Calculated properties

crystal, case, theory, remark, migration barrier of the F_Cu–V_Cu complex in the [-101] direction [eV], migration barrier of the F_Cu–V_Cu complex in the [1-21] direction [eV]
F diffusion along the coincidence interface between Cu (111) and the N-terminated (0001) face of WC-type TaN, "coincidence-site match of 4:3 surface cells, θ = 30°, TaN strain -0.6%, -0.6%", PBEsol, the same calculation in r2SCAN missed its lab check; an idealized interface, 0.48, 0.48